Calculated properties

r2SCAN+rVV10 with HSE06 band edges gives interstitial H in Mg2BrCl3 in R-3m (in the growth that favours it most) a formation energy with Fermi level at valence band top (charge +1) of -0.60 eV, a formation energy with Fermi level at valence band top (charge 0) of 3.08 eV and a formation energy with Fermi level at valence band top (charge -1) of 6.99 eV.

r2SCAN with HSE06 band edges gives a Mg substitutional on Al (Mg_{Al}) in aluminium fluoride in Cmcm (site 4a at 0 0 0, in the growth that favours it most) (remark: further charges may be stable) a formation energy with Fermi level at valence band top (charge 0) of 1.03 eV and a formation energy with Fermi level at valence band top (charge -1) of 4.31 eV.

r2SCAN with HSE06 band edges predicts that Sn on As's site in FeAs2 in Pnnm (in the growth that favours it most) has a formation energy with Fermi level at valence band top (charge -1) of 2.00 eV.

r2SCAN with HSE06 band edges gives an O vacancy defect (v_{O}) in Fr3LuP2O8 in P-3m1 (site 2d at 1/3 2/3 0.87, in the growth that favours it most) (remark: further charges may be stable) a formation energy with Fermi level at valence band top (charge +2) of -3.47 eV, a formation energy with Fermi level at valence band top (charge +1) of -1.83 eV and a formation energy with Fermi level at valence band top (charge 0) of 1.03 eV.